{"compound": "Ca2Rh3Zn", "space_group": "R-3m", "method": "PBEsol", "c33 [GPa]": 196.6, "c44 [GPa]": 38.11, "ν_H": 0.333, "longitudinal sound speed in the polycrystalline material [km s⁻¹]": 4.948, "transverse sound velocity v_t of the polycrystalline aggregate [km s⁻¹]": 2.478, "Debye temperature derived from elastic moduli [K]": 320.2}
{"compound": "InGa2S2Se", "space_group": "Cm", "method": "r2SCAN+D3(BJ)", "formation energy [eV per atom]": -0.70}
{"compound": "Ti4GaN2S", "space_group": "P-6m2", "method": "r²SCAN", "cell volume per atom [Å3/atom]": 12.5}
{"compound": "Pb4ZnSSe4", "space_group": "R3m", "method": "r²SCAN", "hole eff. mass (directional harmonic avg.) [m_e]": 0.654}
{"compound": "AgInTe2", "space_group": "I-42d", "lab value": "bulk modulus = 29.6 GPa (chalcopyrite)", "method": "PBEsol", "bulk modulus B [GPa]": 44}
{"compound": "magnesium telluride", "space_group": "R3m", "system": "at 1.5 gigapascals", "lab value": "MgTe (zincblende, F-43m) at ambient pressure: band gap = 3.4 eV (direct, low temperature)", "method": "HSE06", "calculated min. direct gap [eV]": 3.465}
{"compound": "HfNbTi2C4", "space_group": "Pmm2", "method": "PET-OMAD-S (machine-learned potential)", "cell volume per atom [Å3/atom]": 10.8}
{"compound": "AgBGeO4", "space_group": "I-4", "method": "r2SCAN0", "calculated min. direct gap [eV]": 5.181}
{"compound": "TaRhNiCu", "space_group": "I-4m2", "method": "r2SCAN+rVV10", "formation energy [eV per atom]": -0.36}
{"compound": "RuLiZn2", "space_group": "P4/mmm", "method": "LDA", "remark": "doubtful", "Fermi-surface average of v_F [10⁵ m/s]": 5.158}
{"compound": "WRuIrRh", "space_group": "Pmmm", "method": "SevenNet-0 (machine-learned potential)", "bulk modulus B [GPa]": 292}
{"compound": "Na2ClBr", "space_group": "P4/mmm", "method": "TPSS", "calculated min. direct gap [eV]": 4.814}